First-principles data

Calculations on the homogeneous gas reaction NiCl2 + SiF2 → Ni(SiClF2)Cl (bond insertion) with r2SCAN-D4//ωB97X-D3(BJ) (remark: the same calculation in ωB97M-V missed its lab check on transition metals' reaction enthalpies; the bond is only partly broken in the product) yield a ΔHr(T = 298 K) of -158.7 kJ mol⁻¹.
Calculations on atomic Cl adsorbed on Si-terminated MnP-type RhSi(011) (axes b < a < c) precovered with 8.8 Cl per nm² (slab cell with a surface area of 1.58 nm²) with r2SCAN+rVV10//rev-vdW-DF2 (remark: the same calculation in rev-vdW-DF2 missed its lab check on clean surfaces) yield an energy of adsorption (negative = exothermic) of -2.77 eV and a change in adsorbate binding energy from the clean surface (positive = weakened, negative = strengthened) of 0.96 eV.
Calculations on Rh at the (10-12)[1-210] symmetric tilt grain boundary of hcp Ru (most open Ru substitutional site, solute coverage 1/0.69 nm⁻²) with DFT (r2SCAN) (remark: this method missed its lab check) yield an energy of the segregated solute minus that of the solute on a substitutional site in bulk Ru of -0.09 eV.
Calculations on the transition state of the gas-phase abstraction reaction between In(CH3)3 and NH2 to give In(CH2)(CH3)2 and NH3 (along the doublet reaction coordinate) with ωB97X-D3(BJ) yield a breaking C–H bond length of 1.36 Å, a Mayer bond order of the breaking C–H bond of 0.56, a d(N–H) of the forming bond of 1.38 Å and a Mayer's bond order for the nascent nitrogen-hydrogen bond of 0.38.
Calculations on the ligand transfer F* + HBr → Br* + HF, which hands Br to a top Sn atom (originally bonded to 5 O and 1 F) on SnO2(110) (rutile, fluorinated, F coverage 9.3 nm⁻²) (1.29 nm² slab cell) with rev-vdW-DF2//r2SCAN+rVV10 (remark: not checked against measurements; sensitive to the slab's thickness) yield a reactant adsorption energy before reaction (negative means binding) of -0.32 eV, a reaction energy ΔE = E(separated products) − E(separated reactants) of -0.41 eV, a reaction energy before product desorption, relative to the separated reactants of -0.68 eV and an energy to desorb the gaseous product of 0.27 eV.
Calculations on the gas-phase reaction Si(CH3)3(NHSi(CH3)3) + Si(NH2)(OSiH3)3 → Si(CH3)3(NH2) + Si(CH3)3(NHSi(OSiH3)3) (second reactant: a molecular model of an amino group on oxide; surface modeled: silicon oxynitride) with ωB97X-D3(BJ) yield a ΔS of reaction at 1 bar and 298 K of -8.9 J/(mol K) and a ΔZPE of reaction of 0.0 kJ mol⁻¹.
Calculations on an O atom (bonded to 2 In and 1 Ga; 3.60 Å from the defect) at an O vacancy (charge 0; the missing O was bonded to 3 In and 1 Ga; nearest metals In at 1.7 Å, Ga at 1.8 Å, In at 2.2 Å, In at 2.6 Å and Ga at 3.0 Å) in amorphous indium-gallium oxide (1:1 In:Ga) with HSE06 on r2SCAN geometries (remark: such values missed their lab check; a learned potential made the glass) yield a ¹⁷O NMR quadrupolar coupling parameter C_Q of 4.90 MHz.
With HSE06 on r2SCAN geometries, we obtain for an O atom (bonded to 1 In and 2 Ga; 3.23 Å from the defect) at interstitial H (charge +1; as a hydroxyl; nearest metals Ga at 2.5 Å, In at 2.7 Å, In at 2.8 Å, Ga at 3.1 Å and In at 3.1 Å) in amorphous indium-gallium oxide (2:1 In:Ga) (remark: such values missed their lab check; a learned potential made the glass; includes a lasting rearrangement of the glass) a ¹⁷O NMR quadrupolar coupling parameter C_Q of 5.27 MHz.
With HSE06-D3(BJ)//r2SCAN+rVV10, we obtain for the reaction AsH2* + H* → AsH* + H2(g) (elimination from an adsorbed fragment; the group's H leaves with the other site's H) at two bonded surface atoms (Ga-AsH2 and Sb-H) on otherwise adsorbate-free GaSb(110) surface (in-plane supercell area 1.58 nm²) (remark: not checked against measurements) an activation energy Ea of 1.52 eV.
With r2SCAN+rVV10, we obtain for the reaction Ge-Se + H2 → Ge-H + H-Se of one molecule with one Ge-Se bond in GeSe (amorphous) (average of 3 typical bonds) (remark: this method missed its lab check on reaction energies; a learned potential made the glass; many such bonds gave no path; at some sites the attacked bond doesn't fully break; at some sites it includes a lasting rearrangement of the glass) a reaction energy relative to the gas-phase molecule and the pristine glass (negative = exothermic) of 1.19 eV.
Calculations on a substitutional P impurity at the Zn site (PZn) in MgZn3Se4 (P-43m) (ordered alloy) with DD-RSH-CAM yield a nearest-neighbor P-Se distance (charge state +3) of 2.23 Å, a P dopant offset from the lattice site at q = +3 of 0.04 Å, a nearest-neighbor P-Se distance (charge state +2) of 2.35 Å, a P dopant offset from the lattice site at q = +2 of 0.01 Å, a nearest-neighbor P-Se distance (charge state +1) of 2.48 Å and a P dopant offset from the lattice site at q = +1 of 0.01 Å.
With DFT (r2SCAN), we obtain for N on O's site in amorphous Ga-Zn oxide (Ga:Zn = 5:1) (at an O site originally bonded to Ga at 1.81 Å, Ga at 1.92 Å, Zn at 2.02 Å, Fermi level at the conduction band minimum, against ½N2 and ½O2) (remark: a learned potential made the glass; not checked against measurements, and a related check on crystals missed; a single hole may be bound too weakly; one site in one model) a formation energy of the defect in the 0 charge state of 4.38 eV.
Calculations on a Ga atom (bonded to 4 O; 2.87 Å from the defect) at an O vacancy (charge +2; the missing O was bonded to 2 Ga and 1 Zn; nearest metals Zn at 2.1 Å, Ga at 2.3 Å, Ga at 2.9 Å, Ga at 3.0 Å and Zn at 3.7 Å) in In-Ga-Zn oxide (amorphous, 1:2:1 metal atomic ratio) with LAK on r2SCAN geometries (remark: such values missed their lab check; a learned potential made the glass; the sign means little, as η is near 1) yield a ⁷¹Ga quadrupolar coupling constant C_Q of 21.0 MHz.
Calculations on the band of the bend of NH bonded to two Si (the highest in wavenumber of 3 such; one mode per cell) at the reacting site after the step N-HfCl3* + NH3 → N-HfCl2(NH2)* + HCl (earlier: HfCl4 binds at N-H and loses Cl as HCl) on β-Si3N4(0001) with 6.0 NH2 and 6.0 NH per nm² (1.5 nm² cell) with DFT (PBEsol) (remark: such values missed their lab check in r2SCAN+rVV10; the product may have lower forms) yield a harmonic frequency of 1267 cm^-1.
With DFT (r2SCAN), we obtain for a complex of a substitutional Sc impurity at the Si site and a substitutional vanadium impurity at the Si site in 4H-SiC (4H polytype, charge 0, on the Si site with 4 C at 1.88 to 1.89 Å and the Si site with 4 C at 1.89 to 1.90 Å, atom: C with 1 V at 1.83 Å, 2 Si at 1.87 Å and 1 Sc at 2.15 Å, 1.8 Å from the defect) a C Bader charge q (ground state) of -2.10 e and a Bader charge difference Δq of C (defective minus pristine crystal) of 0.63 e.
Calculations on H_i near the interface between amorphous Al2O3 and β-Ga2O3(-201) (on the a-Al2O3 side, 4.2 Å from interface 2, bonds: 1 O at charge +1, 2 Al at charge -1) with HISS (remark: one site in one model; one charge is only metastable; its depth differs with its charge; the same calculation in HSE06 missed its lab check) yield a (+1/-1) CTL referenced to the VBM of β-Ga2O3 of 5.69 eV.